[r2SCAN+rVV10] wurtzite Al0.67Sc0.33N containing 8.33 at.% yttrium relative to total cations, (0001) film at +1% biaxial strain, one quasi-random Al28Sc16Y4N48 cell, single domain (remark: this method missed its lab check): effective thin-film piezoelectric coefficient d33,f (substrate-clamped, along the surface normal) = 16.89 pm/V
[RPBE//rev-vdW-DF2] dissociation of adsorbed SiF3I into SiF3* and I* on Si-terminated C54 TiSi2(111) (remark: not checked against measurements): surface reaction energy ΔE, each adsorbate in its own cell = -0.59 eV